Compound & Space group & Case & Theory & Remark & Result \\
\hline
trigonal GeSi10C & P3m1 & -3% (0001) biaxial strain & AM05 & - & volume 17.8 Å³/atom \\
monoclinic ScInY2N4 & C2/m & - & PBEsol & - & elastic Debye temperature 584.1 K \\
cubic K6OTe2 & Fm-3m & - & DD-RSH-CAM & - & theoretical smallest direct gap 2.733 eV \\
Ti3Co2Ir3 & P-62m & - & HSE06 & - & lowest optical phonon at the zone centre (negative if imaginary) 84.04 cm⁻¹ \\
tetragonal Ag2CdSe4 & I4_1/a & under 2 GPa & PBEsol & doubtful: the cell's symmetry or starting geometry may have kept it from a lower structure & lowest optical phonon at the zone centre (negative if imaginary) 41.01 cm⁻¹ \\
tetragonal Ba2ScO3Cl & P4/nmm & - & WC & doubtful: it includes the strain energy of another functional's geometry & formation energy -3.28 eV/atom \\
tetragonal LaCuTe & P4/nmm & - & WC & doubtful: it includes the strain energy of another functional's geometry & formation energy -0.62 eV/atom \\
trigonal Y2Se3 (diyttrium triselenide) & P-3m1 & - & HSE06 & - & theoretical band gap 1.84 eV \\
CaLaPt2Zn2 & P-3m1 & on the lattice of SrLaPt2Zn2 & r²SCAN & doubtful & density of states within about 0.2 eV of the Fermi level 0.622 states/eV per atom \\
orthorhombic YAgTe2 & Pmm2 & - & SevenNet-l3i5 (machine-learned potential) & without LO-TO splitting & highest zone-center phonon 166 cm-1 \\
rhombohedral IrCo3Si4 & R3 & - & r²SCAN & without LO-TO splitting & highest zone-center phonon 439 cm-1 \\
KGaGeS4 & I-4 & - & DD-RSH-CAM & - & theoretical smallest direct gap 4.845 eV \\
orthorhombic Be4SO3 & Amm2 & +1% (001) biaxial strain & HSE06 & - & theoretical smallest direct gap 4.264 eV \\
hexagonal Ti6InBi & P-6m2 & - & HISS & - & theoretical band gap 0.00 eV \\
monoclinic Al2S3 (dialuminum trisulfide) & Cc & - & HSE06 & - & mean distance from S to its 2 nearest neighbours 2.254 Å \\
rhombohedral TaNbV3Al & R3m & - & PET-OMat-S (machine-learned potential) & - & highest zone-centre vibration of the computed cell 448.4 cm⁻¹; energy of mixing from Nb2V3Al and Ta2V3Al in the R-3m structure -1.066 meV/atom \\
monoclinic Sr2WO5 & C2/c & -1.2% (001) biaxial strain & HSE06 & - & longest distance from W to its first shell of neighbours 1.966 Å; strain normal to the (001) plane 0.590 % \\
Sc5Ir & C2/m & - & PBEsol & - & bulk modulus 69 GPa \\
Au2Ga & P63/mmc & - & LDA & without LO-TO splitting & highest zone-center phonon 183 cm-1 \\
hexagonal Zr2Se & P6_3/mmc & - & optPBE-vdW & without LO-TO splitting & highest zone-center phonon 238 cm-1 \\
tetragonal CsMg4PAs2 & P4/mmm & - & HSE06 & - & volume 26.4 Å³/atom \\
monoclinic Ca2SiO4 (calcium orthosilicate) & P2_1/m & - & HSE06 & - & theoretical band gap 6.01 eV \\
monoclinic CdZnHg2Se3Te & Cm & - & Stillinger-Weber (force field) & - & volume 28.0 Å³/atom \\
cubic VSi & P2_13 & - & OFR2 & doubtful: it includes the strain energy of another functional's geometry & formation energy -0.43 eV/atom \\